Computed values

A sheet of SnGeSe4 (C2/m) (1 layer) was studied in PBE+D3(BJ), where its electron affinity equals 5.48 eV. an orthorhombic GeSc₂SeTe₃(010) slab (Imm2) (8.7 Å film) was studied in LDA, where its electron affinity equals 4.44 eV. A (001) film of PbSe (about 9 Å thick) was studied in SCAN, where its electron affinity equals 3.65 eV. a trigonal ordered CdS₀.₅Se₀.₅(112̄0) slab (P3m1) (6.4 Å film) was studied in PBE+D3(BJ), where its electron affinity equals 4.09 eV.